First-principles data

compound; case; method; remark; quadrupole coupling C_Q of ¹⁷O [MHz]; field-gradient asymmetry η
amorphous InGaZnO4 of low density (4.75 g/cm³); "O atom (bonded to 1 In, 1 Ga and 1 Zn; 3.81 Å from the defect) at interstitial H (charge -1; as a hydroxyl; nearest metals Ga at 2.4 Å, Zn at 2.7 Å, In at 2.7 Å, In at 2.9 Å and Ga at 2.9 Å)"; r2SCAN; "such values missed their lab check; a learned potential made the glass; it may ionize in a larger cell; metals trap two of the electrons, and in HSE06 such forms are almost never as stable as charge +1"; 5.19; 0.35